formula	system	functional	remark	¹⁷O quadrupole coupling C_Q (eQV_zz/h) [MHz]
amorphous In-Ga-Zn oxide (In:Ga:Zn = 5:1:6)	O atom (bonded to 2 In and 2 Zn at 1.98 to 2.17 Å), defect-free, quenched sample 3	LAK on r2SCAN geometries	such values missed their lab check; a learned potential made the glass	-2.05